DFT results

Q: What does PET-OMat-S (machine-learned potential) give for orthorhombic NiPtFeMn (Pmmm, #47) (biaxial ε_∥ = +1.5%, (001) plane)?
A: The atomic volume is 13.1 Å3/atom.

Task: estimate the DFT-PBE result for cubic Co4Zr4Sb3P (P-43m, #215).
Answer: wavenumber of the lowest-lying optical phonon at the Brillouin zone centre (negative if imaginary) 96.08 1/cm and optical anisotropy Δn (n_e − n_o) 0.000